HSE gives Ta<sub>2</sub>CaK<sub>2</sub>O<sub>7</sub> (I4/mmm, No. 139) a calculated VBM–CBM gap of 3.60 eV.

r²SCAN gives the Mössbauer hyperfine parameters of 119Sn in SnMnAgSe<sub>4</sub> (Imma, No. 74) a Sn Mössbauer isomer shift with respect to CaSnO<sub>3</sub> or SnO<sub>2</sub> of 1.56 mm/s, a quadrupolar splitting for Sn of 0.38 mm/s, a tin electric field gradient (V<sub>zz</sub>) of -4.42 ×10²¹ V/m² and a (V<sub>xx</sub> − V<sub>yy</sub>)/V<sub>zz</sub> at the Sn site of 0.43.

r2SCAN+rVV10 predicts that RbHI (C2/m, No. 12) has an average volume of rubidium atoms by Bader partitioning of 30.8 Å3, an average volume of hydrogen atoms by Bader partitioning of 10.0 Å3 and an average volume of iodine atoms by Bader partitioning of 63.4 Å3.

r2SCAN+rVV10 predicts that Cd<sub>3</sub>TeSe<sub>2</sub> (Fdd2, No. 43) has a tellurium electric field gradient (V<sub>zz</sub>) of -2.42 ×10²¹ V/m² and a (V<sub>xx</sub> − V<sub>yy</sub>)/V<sub>zz</sub> at the Te site of 0.28.

r2SCAN+U predicts that La3NiAl2O9 (P-3m1) has a mean net atomic charge of La from Bader analysis of 2.16 e, a mean net atomic charge of Ni from Bader analysis of 1.45 e, a mean net atomic charge of Al from Bader analysis of 2.59 e and a mean net atomic charge of O from Bader analysis of -1.46 e.

r²SCAN gives Al<sub>3</sub>VHf<sub>2</sub> (R-3m, No. 166) a Hf-site μ<sub>spin</sub> magnitude (incl. SOC) of 0.31 μB and a V-site μ<sub>spin</sub> magnitude (incl. SOC) of 1.91 μB.

r²SCAN predicts that YMgPd5As2 (P4/mmm) has a (ρλ)_max (worst transport axis) of 28.0 ×10⁻¹⁶ Ω m².

HSE gives SnFe<sub>2</sub>LaO<sub>6</sub> (P1, No. 1) a magnitude of the largest Fe magnetic moment within atomic spheres of 3.96 μB.